compound & symmetry & method & result \\
\hline
GdBe2B4O8(BO3) & No. 33 & r2SCAN & nearest-neighbour bond length d(B–O) 1.35 angstrom; nearest-neighbour bond length d(Be–O) 1.60 angstrom; nearest-neighbour bond length d(Gd–O) 2.32 angstrom \\
Ta2S3 & P21/m & r2SCAN & nearest-neighbour bond length d(Ta–S) 2.39 angstrom \\
BaHgPa2O7 & No. 119 & r2SCAN & nearest-neighbour bond length d(Pa–O) 2.10 angstrom; nearest-neighbour bond length d(Hg–O) 2.30 angstrom; nearest-neighbour bond length d(Ba–O) 2.88 angstrom \\
C7H10I2N2OSe & No. 2 & r2SCAN+rVV10 & nearest-neighbour bond length d(H–I) 2.55 angstrom; nearest-neighbour I–I distance 2.94 angstrom \\
Y8Zr & No. 139 & r2SCAN & nearest-neighbour Y–Y distance 3.40 angstrom; nearest-neighbour bond length d(Y–Zr) 3.42 angstrom \\
Co4SnSe8 & No. 216 & r2SCAN & nearest-neighbour bond length d(Co–Se) 2.34 angstrom; nearest-neighbour bond length d(Sn–Se) 2.55 angstrom \\
ZnCr2PaO8 & No. 22 & r2SCAN+U & nearest-neighbour bond length d(Cr–O) 1.71 angstrom; nearest-neighbour bond length d(Pa–O) 2.14 angstrom; nearest-neighbour bond length d(Zn–O) 2.18 angstrom \\
Ca3RhZn2 & No. 62 & r2SCAN & nearest-neighbour bond length d(Rh–Zn) 2.52 angstrom; nearest-neighbour bond length d(Ca–Rh) 2.95 angstrom \\
La6Fe9Al4As & I4/mcm & r2SCAN & nearest-neighbour Fe–Fe distance 2.44 angstrom; nearest-neighbour bond length d(Fe–Al) 2.56 angstrom; nearest-neighbour bond length d(La–Fe) 3.19 angstrom; nearest-neighbour bond length d(La–As) 3.35 angstrom \\
Ti2TaTe6 & No. 12 & r2SCAN+rVV10 & nearest-neighbour bond length d(Ti–Te) 2.76 angstrom; nearest-neighbour bond length d(Ta–Te) 2.78 angstrom \\
La4Pd3Pt & No. 25 & r2SCAN & nearest-neighbour bond length d(La–Pt) 3.02 angstrom; nearest-neighbour Pd–Pd distance 3.02 angstrom; nearest-neighbour bond length d(Pd–Pt) 3.06 angstrom; nearest-neighbour bond length d(La–Pd) 3.07 angstrom \\
dizirconium silicide & No. 189 & r2SCAN & nearest-neighbour bond length d(Zr–Si) 2.67 angstrom \\
Li2BiNpSe4 & No. 10 & r2SCAN & nearest-neighbour bond length d(Li–Se) 2.86 angstrom; nearest-neighbour bond length d(Np–Se) 2.94 angstrom; nearest-neighbour bond length d(Bi–Se) 2.95 angstrom \\
PuCu2Si2 & No. 139 & r2SCAN & nearest-neighbour Si–Si distance 2.35 angstrom; nearest-neighbour bond length d(Cu–Si) 2.38 angstrom; nearest-neighbour bond length d(Pu–Si) 3.07 angstrom \\
LaRu3Si7 & No. 167 & r2SCAN & nearest-neighbour bond length d(Ru–Si) 2.44 angstrom; nearest-neighbour bond length d(La–Ru) 3.07 angstrom \\
LaNiRhGa & No. 160 & r2SCAN & nearest-neighbour bond length d(Ni–Ga) 2.50 angstrom; nearest-neighbour bond length d(Rh–Ga) 2.51 angstrom; nearest-neighbour bond length d(La–Ni) 2.83 angstrom \\
Mg6AuIn & No. 123 & r2SCAN & nearest-neighbour bond length d(Mg–Au) 2.96 angstrom; nearest-neighbour Mg–Mg distance 2.96 angstrom; nearest-neighbour bond length d(Mg–In) 3.11 angstrom \\
Ti5WFe4 & No. 123 & r2SCAN & nearest-neighbour bond length d(Ti–Fe) 2.55 angstrom; nearest-neighbour bond length d(Ti–W) 2.73 angstrom \\
K2PaWO6 & No. 225 & r2SCAN & nearest-neighbour bond length d(W–O) 1.96 angstrom; nearest-neighbour bond length d(Pa–O) 2.19 angstrom; nearest-neighbour bond length d(K–O) 2.94 angstrom \\
C8H8ClNO & No. 9 & r2SCAN+rVV10 & nearest-neighbour bond length d(H–N) 1.03 angstrom; nearest-neighbour bond length d(C–H) 1.08 angstrom; nearest-neighbour bond length d(C–O) 1.23 angstrom; nearest-neighbour C–C distance 1.39 angstrom; nearest-neighbour bond length d(C–Cl) 1.78 angstrom \\
La4Bi2PSe & No. 10 & r2SCAN+rVV10 & nearest-neighbour bond length d(La–P) 3.05 angstrom; nearest-neighbour bond length d(La–Se) 3.12 angstrom; nearest-neighbour bond length d(La–Bi) 3.22 angstrom \\
MgAgIn2 & No. 166 & r2SCAN & nearest-neighbour bond length d(Ag–In) 2.92 angstrom; nearest-neighbour bond length d(Mg–In) 3.08 angstrom \\
YZrCu4 & No. 47 & r2SCAN & nearest-neighbour Cu–Cu distance 2.37 angstrom; nearest-neighbour bond length d(Zr–Cu) 2.88 angstrom; nearest-neighbour bond length d(Y–Cu) 2.94 angstrom \\
CsCmO2 & P63/mmc & r2SCAN & minimum Cm–O interatomic distance 2.41 angstrom; nearest-neighbour bond length d(Cs–O) 3.10 angstrom \\
AcIO4 & No. 14 & r2SCAN & nearest-neighbour bond length d(I–O) 1.85 angstrom; nearest-neighbour bond length d(Ac–O) 2.51 angstrom \\
Zr4MnNiP2 & No. 6 & r2SCAN & nearest-neighbour bond length d(Ni–P) 2.30 angstrom; nearest-neighbour bond length d(Mn–P) 2.38 angstrom; nearest-neighbour bond length d(Zr–Ni) 2.70 angstrom; nearest-neighbour bond length d(Zr–P) 2.71 angstrom \\
Rh3As2 & No. 11 & r2SCAN & nearest-neighbour bond length d(Rh–As) 2.35 angstrom \\
Ba4Se & No. 221 & r2SCAN+rVV10 & nearest-neighbour bond length d(Ba–Se) 3.26 angstrom; nearest-neighbour Ba–Ba distance 4.61 angstrom \\
LaNiCuZn & No. 160 & r2SCAN & nearest-neighbour bond length d(Ni–Zn) 2.46 angstrom; nearest-neighbour bond length d(Cu–Zn) 2.50 angstrom; nearest-neighbour bond length d(La–Ni) 2.83 angstrom \\
ScNb2Al4 & No. 139 & r2SCAN & nearest-neighbour Al–Al distance 2.66 angstrom; nearest-neighbour Nb–Nb distance 2.72 angstrom; nearest-neighbour bond length d(Sc–Al) 2.90 angstrom \\
MgAu5Zn & No. 123 & r2SCAN & nearest-neighbour bond length d(Au–Zn) 2.61 angstrom; nearest-neighbour Au–Au distance 2.89 angstrom; nearest-neighbour bond length d(Mg–Au) 2.89 angstrom \\
Li2PdF4 & P21/c & r2SCAN & nearest-neighbour bond length d(Li–F) 1.95 angstrom; nearest-neighbour bond length d(Pd–F) 1.98 angstrom \\